Sn on Ga's site with added H near the interface of amorphous HfO2 on amorphous InGa3Zn2O8 (1.2 Å into the amorphous InGa3Zn2O8 from interface 1) was studied in HISS (remark: one site in one model; one charge is only metastable; the glass itself may hold the carrier; includes a wider rearrangement of the stack; its depth differs with its charge; the same calculation in HSE06 missed its lab check), where its (+2/0) charge transition level above the a-InGa3Zn2O8 VBM equals 4.16 eV.
N on O's site near the interface of amorphous Al2O3 on amorphous InGa3Zn2O8 (2.5 Å into the amorphous InGa3Zn2O8 from interface 1, at a site bonded to 2 Ga + 2 Zn) was studied in HSE (remark: one site in one model; the glass itself may hold the carrier; includes a wider rearrangement of the stack; not converged with the cell's size; an unsure charge correction; this method missed its lab check), where its (+5/-1) charge transition level above the a-InGa3Zn2O8 VBM equals 2.22 eV, its conduction band minimum of amorphous InGa3Zn2O8 minus the (+5/-1) charge transition level equals 0.64 eV, its (+5/-1) charge transition level above the a-Al2O3 VBM equals 1.97 eV and its conduction band minimum of amorphous Al2O3 minus the (+5/-1) charge transition level equals 3.46 eV.